compound  case  theory  result
transition state of the gas-phase reaction Hf(CH3)2Cp2 + cyclo[OSiH2OSiH2] → Hf(OSiH2OSiH2CH3)(CH3)Cp2  singlet path; second reactant: a molecular model of a siloxane ring of two Si; surface modeled: silica  ωB97X-D3(BJ)  imaginary frequency ν‡ (absolute value) 136 1/cm; total Hirshfeld charge of the reactant 1 fragment -0.01 e
transition state of the gas-phase ligand metathesis of CuCl with SiH(CH₃)₃ yielding CuH and SiCl(CH₃)₃  S = 0 pathway  ωB97X-D3(BJ)  imaginary frequency ν‡ (absolute value) 140 1/cm; r_Cu–Si (extra reactant–reactant bond) 2.37 Å; Mayer bond order for the additional inter-reactant Cu-Si bond 0.49; total Hirshfeld charge of the reactant 1 fragment 0.02 e
the transition state of the gas-phase abstraction Al(CH3CH(CH3)O)(CH3)2 + OH → Al(CH3CH(CH2)O)(CH3)2 + H2O  doublet path  ωB97X-D3(BJ)  imaginary frequency ν‡ (absolute value) 852 1/cm; r_Al–O (extra reactant–reactant bond) 1.88 Å; Mayer bond order for the additional inter-reactant Al-O bond 0.69; total Hirshfeld charge of the reactant 1 fragment 0.06 e; α minus β electron population on the first reactant's atoms 0.69
transition state of the gas-phase reaction Si(CH3)3(NHSi(CH3)3) + B(OH)(OSiH3)2 → Si(CH3)3(OB(OSiH3)2) + Si(CH3)3(NH2)  singlet path; second reactant: a molecular model of boron's hydroxyl; surface modeled: silica  ωB97X-D3(BJ)  imaginary frequency ν‡ (absolute value) 133 1/cm; total Hirshfeld charge of the reactant 1 fragment 0.38 e
the transition state of the gas-phase protolysis TaF5 + CH3OH → Ta(CH3O)F4 + HF  singlet path  ωB97X-D3(BJ)  imaginary frequency ν‡ (absolute value) 278 1/cm; total Hirshfeld charge of the reactant 1 fragment -0.09 e
gas-phase TS for protolytic formation of Ir(CH₃O)(CO)₃ from Ir(CH₂CHCH₂)(CO)₃ and CH₃OH with release of CH₃CHCH₂  S = 0 pathway  ωB97X-D3(BJ)  imaginary frequency ν‡ (absolute value) 1207 1/cm; total Hirshfeld charge of the reactant 1 fragment -0.02 e
transition state of the gas-phase ligand exchange MoH2Cp2 + Zn(C2H5)2 → MoH(C2H5)Cp2 + ZnH(C2H5)  S = 0 pathway  ωB97X-D3(BJ)  imaginary frequency ν‡ (absolute value) 185 1/cm; r_Mo–Zn (extra reactant–reactant bond) 2.73 Å; Mayer bond order for the additional inter-reactant Mo-Zn bond 0.25; total Hirshfeld charge of the reactant 1 fragment 0.10 e
transition state of the gas-phase oxidative addition Rh(Me-amd)(CO)2 + SiH4 → RhH(Me-amd)(SiH3)(CO)2  singlet path; Me-amd: N,N'-dimethylacetamidinate  ωB97X-D3(BJ)  imaginary frequency ν‡ (absolute value) 164 1/cm; total Hirshfeld charge of the reactant 1 fragment 0.08 e
the transition state of the gas-phase protolysis ZrF4 + HCOOH → Zr(HCOO)F3 + HF  singlet path  ωB97X-D3(BJ)  imaginary frequency ν‡ (absolute value) 144 1/cm; total Hirshfeld charge of the reactant 1 fragment -0.01 e
gas-phase transition state leading from MoCl₄ and CH₃OH to the oxidative-addition product MoH(CH₃O)Cl₄  S = 0 pathway  ωB97X-D3(BJ)  imaginary frequency ν‡ (absolute value) 1089 1/cm; total Hirshfeld charge of the reactant 1 fragment 0.09 e
the transition state of the gas-phase reaction SiCl3(CH2CH2CH3) + Si(O)(OSiH3)3 → SiCl3(CH2CH2CH2) + Si(OH)(OSiH3)3  doublet path; second reactant: a molecular model of a non-bridging oxygen, which is an Si-O radical; surface modeled: silica  ωB97X-D3(BJ)  imaginary frequency ν‡ (absolute value) 335 1/cm; total Hirshfeld charge of the reactant 1 fragment 0.15 e; α minus β electron population on the first reactant's atoms 0.27
transition state of the gas-phase ligand metathesis of SiH₂Cl₂ with AlI₃ yielding SiH₂ClI and AlClI₂  S = 0 pathway  ωB97X-D3(BJ)  imaginary frequency ν‡ (absolute value) 144 1/cm; total Hirshfeld charge of the reactant 1 fragment 0.05 e
transition state of the gas-phase addition Ta((CH3)3CN)(N(CH3)2)3 + H2O → Ta((CH3)3CNH)(N(CH3)2)3(OH)  S = 0 pathway  ωB97X-D3(BJ)  imaginary frequency ν‡ (absolute value) 1423 1/cm; total Hirshfeld charge of the reactant 1 fragment 0.09 e
transition state of the gas-phase addition Ta((CH3)3CN)(N(CH3)2)3 + BH3 → TaH(BH2NC(CH3)3)(N(CH3)2)3  step 2 of the 2-step singlet mechanism  ωB97X-D3(BJ)  imaginary frequency ν‡ (absolute value) 201 1/cm; r_Ta–B (extra reactant–reactant bond) 2.43 Å; Mayer bond order for the additional inter-reactant Ta-B bond 0.32; r_Ta–H (extra reactant–reactant bond) 2.30 Å; Mayer bond order for the additional inter-reactant Ta-H bond 0.15; total Hirshfeld charge of the reactant 1 fragment 0.13 e
gas-phase silylation TS for GeH₄ + Si₂H₆ → GeH₃SiH₃ + SiH₄  S = 0 pathway  ωB97X-D3(BJ)  imaginary frequency ν‡ (absolute value) 695 1/cm; r_Ge–Si (extra reactant–reactant bond) 2.71 Å; Mayer bond order for the additional inter-reactant Ge-Si bond 0.39; total Hirshfeld charge of the reactant 1 fragment 0.15 e
transition state of the gas-phase reaction Hf(CH3O)(MeCp)2(CH3) + Si(OH)(NH2)3 → Hf(OSi(NH2)3)(CH3O)(MeCp)(CH3) + MeCpH  singlet path; second reactant: a molecular model of a silanol on nitride; surface modeled: silicon nitride; MeCpH: 1-methylcyclopentadiene  ωB97X-D3(BJ)  imaginary frequency ν‡ (absolute value) 1189 1/cm; total Hirshfeld charge of the reactant 1 fragment 0.03 e
the transition state of the gas-phase oxidative addition MoBr4 + NH3 → MoH(NH2)Br4  singlet path  ωB97X-D3(BJ)  imaginary frequency ν‡ (absolute value) 1122 1/cm; total Hirshfeld charge of the reactant 1 fragment -0.06 e
transition state of the gas-phase abstraction Mo(PhEt)2 + H → Mo(cyclo[C(CH2CH2)CHCHCHCHCH])(PhEt) + H2  doublet path; PhEt: ethylbenzene  ωB97X-D3(BJ)  imaginary frequency ν‡ (absolute value) 1348 1/cm; total Hirshfeld charge of the reactant 1 fragment 0.03 e; α minus β electron population on the first reactant's atoms 0.62
transition state of the gas-phase reaction Si(CH3)3(NHSi(CH3)3) + Si(OH)2(OSiH3)2 → Si(CH3)3(OSi(OH)(OSiH3)2) + Si(CH3)3(NH2)  singlet path; second reactant: a molecular model of a geminal silanol; surface modeled: silica  ωB97X-D3(BJ)  imaginary frequency ν‡ (absolute value) 157 1/cm; total Hirshfeld charge of the reactant 1 fragment 0.35 e
the transition state of the gas-phase protolysis MoO2Cl2 + HN(CH3)2 → MoO2(N(CH3)2)Cl + HCl  singlet path  ωB97X-D3(BJ)  imaginary frequency ν‡ (absolute value) 549 1/cm; total Hirshfeld charge of the reactant 1 fragment -0.17 e
the transition state of the gas-phase abstraction Ir(acac)(CO)2 + CH3 → Ir(CH3C(O)CHC(CH2)O)(CO)2 + CH4  doublet path; acac: acetylacetonate  ωB97X-D3(BJ)  imaginary frequency ν‡ (absolute value) 1628 1/cm; total Hirshfeld charge of the reactant 1 fragment -0.03 e; α minus β electron population on the first reactant's atoms 0.45
transition state of the gas-phase reaction Ru(dmbd)(CO)2 + Si(NH2)4 → RuH(NHSi(NH2)3)(dmbd)(CO)2  singlet path; second reactant: a molecular model of an amino group; surface modeled: silicon nitride; dmbd: 2,3-dimethylbutadiene  ωB97X-D3(BJ)  imaginary frequency ν‡ (absolute value) 1022 1/cm; total Hirshfeld charge of the reactant 1 fragment 0.21 e
transition state of the gas-phase silylation Ir(acac)(cod) + Si2H6 → Ir(SiH3)(cod) + SiH3OC(CH3)(CHC(CH3)(O))  singlet path, step 1 of 2; acac: acetylacetonate, cod: 1,5-cyclooctadiene  ωB97X-D3(BJ)  imaginary frequency ν‡ (absolute value) 151 1/cm; r_Ir–Si (extra reactant–reactant bond) 3.04 Å; Mayer bond order for the additional inter-reactant Ir-Si bond 0.13; total Hirshfeld charge of the reactant 1 fragment 0.13 e
transition state of the gas-phase oxidative addition Ir(acac) + CH3OH → IrH(CH3O)(acac)  singlet path; acac: acetylacetonate  ωB97X-D3(BJ)  imaginary frequency ν‡ (absolute value) 1195 1/cm; total Hirshfeld charge of the reactant 1 fragment 0.10 e